First-principles data

- Co$_3$Bi$_2$P$_2$ (No. 12): PBE mean distance from the P site to its 3 nearest neighbours 2.189 Å
- Bi3P (Cm): PBE mean distance from the P site to its 3 nearest neighbours 2.767 Å
- LaPTe$_3$ (No. 11): PBE mean distance from the P site to its 3 nearest neighbours 2.534 Å